First-principles data

We ran DFT (LDA) on Fe6Co3Ni (Amm2) (remark: doubtful: it includes the strain energy of another functional's geometry) and found that its formation energy referenced to the Fmmm phases of Fe3Co2 and Fe3Ni2 is 23.95 meV/atom.